Calculated properties

formula  case  theory  min. nonbonded d(I···H), I in adsorbate, H in surface [Å]  largest adsorption-induced change in I-Si bond length [Å]  largest adsorption-induced change in Si-H bond length [Å]
SiH2I2 adsorbed on H-terminated Ge(100)-(2×1) with one H per dimer atom  molecular adsorption, coverage 0.78 nm⁻²  r²SCAN+rVV10  3.22  0.005  0.001